An O atom (bonded to 1 In, 1 Ga and 1 Zn; 3.15 Å from the defect) at an O vacancy holding two H (charge +2; as one H on metal and a hydroxyl; the missing O was bonded to 2 In, 1 Ga and 1 Zn; nearest metals Zn at 2.0 Å, In at 2.2 Å, In at 2.3 Å, Ga at 2.5 Å and In at 3.4 Å) in a-In–Ga–Zn–O with cation ratio In:Ga:Zn = 1:2:1 was studied in r²SCAN (remark: such values missed their lab check; a learned potential made the glass), where its quadrupole coupling C_Q of ¹⁷O equals 3.72 MHz and its field-gradient asymmetry η equals 0.81.
A C atom (in C4H12NOSi; bonded to N and 3 C) of the adsorbed product of the step O-SiH2(NHtBu)* + OH → O-SiH(NHtBu)(OH)* + H (earlier: SiH2(NHtBu)2 binds at O-H and loses NHtBu as tBuNH2) on α-cristobalite SiO<sub>2</sub> (101) with silanol number α<sub>OH</sub> = 4.9 nm⁻² (single silanols) (surface coverage 0.61 nm⁻²) was studied in r2SCAN+rVV10 (remark: the product may have lower forms), where its bond length C-N equals 1.49 Å, its bond length C-C equals 1.53 Å and its height above the adsorbate-free surface's top heavy atom equals 2.4 Å.
The Ga PKA in gallium antimonide (GaSb) (F-43m, No. 216) (primary knock-on atom with 4 bonds to Sb, given 8.29 eV of kinetic energy roughly 3° from [110], 38° from head-on with a bonded neighbor, aimed 0.2 Å wide of the Ga atom 4.3 Å ahead, one 144-atom simulation at 0 K) was studied in r2SCAN molecular dynamics, where its potential energy over the perfect crystal's (at 5.19 fs) equals 0.24 eV, its potential energy over the perfect crystal's (at 7.57 fs) equals 0.50 eV, its potential energy over the perfect crystal's (at 12.48 fs) equals 1.31 eV, its potential energy over the perfect crystal's (at 17.72 fs) equals 2.36 eV, its potential energy over the perfect crystal's (at 26.6 fs) equals 3.19 eV and its potential energy over the perfect crystal's (at 39.79 fs) equals 2.46 eV.
An O atom (bonded to 1 In and 3 Ga; 2.57 Å from the defect) at an O vacancy holding two H (charge +2; as one H on metal and a hydroxyl; the missing O was bonded to 1 In and 2 Ga; nearest metals Ga at 1.9 Å, Ga at 2.2 Å, In at 2.8 Å, In at 3.4 Å and In at 3.5 Å) in a-In–Ga–Zn–O with cation ratio In:Ga:Zn = 3:1:1 was studied in r²SCAN (remark: such values missed their lab check; a learned potential made the glass), where its quadrupole coupling C_Q of ¹⁷O equals 2.19 MHz and its field-gradient asymmetry η equals 0.16.
Within r²SCAN, Ni dopant replacing Si at the Frank partial bounding an intrinsic stacking fault in silicon (Si) (Fd-3m, No. 227) (Burgers vector 1/3⟨111⟩, line along ⟨110⟩, fault plane (111), core structure: 5/7 ring, with every atom fourfold, one defect per 15.4 Å of line) is found to have a distance from Ni to its nearest atom (at the core, charge 0) of 2.18 Å, a Löwdin charge of Ni (at the core, charge 0) of 0.54 e, a distance of its best site from the core's centre (charge 0) of 1.0 Å and an excess Voronoi volume of its best site in the clean core (charge 0) of -5.0 %.
one Cr atom on free-standing monolayer 1H-MoSe2 with two neighbouring empty Se columns was studied in rev-vdW-DF2 on r2SCAN+rVV10 geometries (remark: the same calculation in r2SCAN+rVV10 missed its lab check), where its energy relative to an adatom on the pristine sheet (at the transition state for passing through) equals -2.19 eV.
a cluster of 2 Zn atoms on a WS<sub>2</sub> monolayer (lowest-energy structure lying parallel to the surface) was studied in r2SCAN+rVV10, where its shortest Zn-Zn distance within the cluster equals 2.73 Å, its shortest distance to a surface S atom equals 3.16 Å, its net Bader charge on the cluster equals 0.19 e, its net Hirshfeld spin moment on the cluster equals 0.0 μB and its adhesion energy against the free cluster frozen in this shape (positive if bound) equals 0.48 eV.
CH<sub>2</sub>CHCHCH<sub>2</sub>(ads) on O-precovered Rh(211) with an O areal density of 5.6 × 10^14 cm⁻² (lateral cell area: 1.07 nm²) was studied in rev-vdW-DF2 (remark: the layer rearranges into a higher form than its reference, and a lower one may exist; the search may have missed a lower arrangement of the layer), where its net Bader charge on the adsorbate equals 0.00 e, its work function change on adsorption equals -0.72 eV and its highest harmonic wavenumber of the adsorbate equals 3107 cm-1.